When the P-B pair ($\mathrm{P_{N}}$–$\mathrm{B_{Ga}}$) in wurtzite GaN (charge +1, spin 1/2, about Cs symmetry, nucleus: Ga with 4 N at 1.93 to 2.00 Å, 4.37 Å from the atom with the most spin, mean of 2 alike) is calculated with PBEsol on HSE06 geometries (remark: this charge is never the stable one), the C$_Q$(⁶⁹Ga) is 10.8 MHz and the ∫(ρ↑ − ρ↓) dV over the atom's Voronoi cell is 0.003 electrons.